crystal & method & remark & adatom-surface atom exchange rate per path at 25 °C [s⁻¹] & adatom-surface atom exchange rate per path at 100 °C [s⁻¹] & adatom-surface atom exchange rate per path at 250 °C [s⁻¹] & adatom-surface atom exchange rate per path at 400 °C [s⁻¹] \\
\hline
single Mo adatom on Co-substituted Cu(100) (Co in 1/4 of the top layer) & transition-state theory on r2SCAN+rVV10 with PBEsol's prefactor & not checked against measurements; functionals disagree on its spin; the added element's arrangement is assumed; the prefactor is assumed, and may be tenfold off & 0.0038 & 4.3 & 13000 & 1.1e+06 \\